DFT results

According to PET-OMAD-S (machine-learned potential), Ge1 Si1 Ta2 (Immm, orthorhombic) has a volume of 16 Å³/atom.